With HSE06, we obtain for Ca2BiI (C2/m) a calculated band gap of 1.6 eV.